Calculated properties

compound; symmetry; case; theory; remark; result
zinc-blende InP; F-43m; Nb on In's site, net spin 1 μB at charge +1 and 2 μB at charge 0; HSE06 + one-dimensional multiphonon theory; "other routes probably dominate; depends on where the coupling is taken; such values missed their lab check badly, and real capture can be far faster"; "σ_n(T = 300 K) for direct multiphonon capture of an electron at a defect of charge +1 1.4e-24 cm²; σ_n(T = 450 K) for direct multiphonon capture of an electron at a defect of charge +1 2.4e-23 cm²; direct multiphonon electron capture coefficient at 300 K for the defect in charge state +1 5.9e-17 cm³/s"
rock-salt SrO with 2 Mg for Sr in 16 formula units; -; one quasi-random cell, stress-free, space group Cm, pseudocubic axes a ≤ b ≤ c; PBEsol on r2SCAN+rVV10 geometries; this method missed its lab check; "high-frequency dielectric constant along a 3.86; ion-clamped dielectric constant along b 3.85; cc component of the high-frequency dielectric tensor ε_∞ 3.85"
Si(110), with one H on each top Si atom; -; one impact of a neutral 25 eV Ar atom, incident along the normal, on a line that passes 1.30 Å from H 1.2 Å above the top and 1.31 Å from Si at the top, slab at 0 K; PBEsol on r2SCAN geometries; "not checked against measurements; one trajectory, not a mean"; ΔE from the pre-impact slab and free projectile to the relaxed slab and everything that left it, at rest 3.31 eV
amorphous In-Ga-Zn-O (In:Ga:Zn = 2:3:1); -; O atom (bonded to 1 Ga and 2 Zn at 1.77 to 1.88 Å), quenched sample no. 7, free of defects; r2SCAN with semicore states; "such values missed their lab check; a learned potential made the glass"; C_Q (e²qQ/h) of ¹⁷O 4.23 MHz
polar orthorhombic (Pca21) Hf0.5Zr0.5O2 with Ba on 3.12% of the cation sites and Ta on 6.25% of the cation sites; -; stress-free, one quasi-random Zr15Hf14Ta2BaO64 cell, uniform polarization reversal through the tetragonal structure; LDA; "the same calculation in r2SCAN+rVV10 missed its lab check; real films switch at far lower fields"; "intrinsic coercive field from the maximum slope of the switching path, forward 12.7 MV/cm; intrinsic switching field from the maximum slope of the energy path, backward 13.1 MV/cm"
cubic Y2O3; Ia-3; Hf on Y's site, charge 0, spin 1/2, on the Y site with 6 O at a mean 2.28 Å, about C1 symmetry, nucleus: Y with 6 O at 2.24 to 2.38 Å, 3.81 Å from the atom with the most spin; DD-PBE0 on HSE06 geometries; "hardly checked against measurements for such a metal; the orbital term is left out, and may be large; the isotropic part lacks core polarization"; "isotropic HFCC of ⁸⁹Y -22.1 MHz; ⁸⁹Y dipolar hyperfine coupling constant T (A∥ = A_iso + 2T) -2.69 MHz"
gaseous Ga(NHMe); -; name: (methylamido)gallium; binary-encounter-Bethe (BEB) theory on Hartree-Fock orbitals with an ωB97M-V threshold; not checked against measurements; "total electron ionization cross section at 10 eV 0.565 Å²; total electron ionization cross section at 12 eV 1.33 Å²; total electron ionization cross section at 15 eV 2.37 Å²"
Ru(0001)-p(2×2)-O (θ = 1/4, hcp sites); -; "surface Ru atom (bonded to 9 Ru, and to F of the adsorbate; 1.2 Å below the adsorbate-free surface's top heavy atom) beside intact adsorbed CH3F, adsorption density 0.99 nm⁻²"; r2SCAN on r2SCAN+rVV10 geometries; -; "ground-state q_Bader(Ru) 0.11 e; QTAIM charge of Ru in the presence of the core hole, including the hole's charge -0.17 e"
β-gallium(III) oxide; -; (Si_{Ga} + Ca_{Ga}) complex, charge 0, at a 6-fold site of Ga and a 4-fold site of Ga, C1 symmetry, local vibrational mode: the 2nd highest of 4; r²SCAN; its lab check passed, but had no case like this; "²⁸Si→³⁰Si isotope shift of the harmonic frequency for the defect's Si atom -10.5 cm-1; ¹⁶O → ¹⁸O isotope shift of the harmonic frequency for an O atom 1.65 Å from the defect Si atom -15.9 cm-1"
single layer SnSiS2 of SnS type (upper: Si and S, lower: Sn and S); -; whole-cell coherent switching, frozen lattice; r²SCAN; "not checked against measurements; the gap closes away from the polar form, so it's sensitive to the k-mesh"; transition barrier between opposite polarization states 912.08 meV per 4-atom cell
non-crystalline Si3N4 with surface concentrations [NH2] = 4.3 nm⁻² and [NH] = 4.3 nm⁻²; -; "etch step (*N)2SiF2 + HCl(g) → (*N)SiClF2 + *NH (HCl breaking the Si-N back bond; once the site has reacted with 1 HF), Si site, starting coordination 2 F (1.59, 1.61 Å) + 2 N (1.73, 1.75 Å), rupture of the 1.73 Å bond, lateral cell area 1.16 nm²"; rev-vdW-DF2//r2SCAN+rVV10; "not checked against measurements; a proton is already shared or passed in the adsorbed state; one patch of a glass that a learned potential made; one site of one small amorphous model; the surface is metastable, as it has a lower form"; initial-state adsorption energy E_ad (negative for binding) -0.87 eV
borosilicate glass with four B to 15 Si (modelled as Si30B8O72); -; one He atom, at one cell's bottleneck, in a ring of 8 Si, 2 B and 10 O atoms, centred 2.48 Å from the nearest atom of the undisturbed glass, closest contact He to O 2.55 Å, at the transition state; r2SCAN+rVV10; the glass is a bond-switching model; "Bader atomic charge Q(He) -0.01 e; greatest distance moved by any atom of the glass 0.08 Å; E_strain (glass) 0.01 eV"